First-principles data

According to HSE06, Si on Ga's site next to a vacancy of Ga in zinc-blende GaAs [F-43m] (in its lowest form at each charge) has a (-1/-2) charge transition level above the VBM at -1.5% hydrostatic volume change of 0.509 eV, a (-1/-2) charge transition level above the VBM at +1.5% hydrostatic volume change of 0.525 eV, an ε(-1/-2) − E_VBM at +2% (001) biaxial strain, lowest-energy orientation of 0.401 eV, a defect level E(-1/-2) − Ev in the most stable orientation, uniaxially stressed along [110] to -1% strain of 0.484 eV and a defect level E(-1/-2) − Ev in the most stable orientation, uniaxially stressed along [110] to +1% strain of 0.501 eV.